Computed values

hexagonal tantalum aluminum carbide (Ta2AlC) [P63/mmc, No. 194], diffusion of interstitial Ge by r²SCAN -> local magnetic moment on Ge in the transition state 0 Bohr magnetons, V_rel (saddle point) 11.9 Å3, d_min(Ge-Al) at the TS 2.37 angstrom, d_min(Ge-Ta) at the TS 2.58 angstrom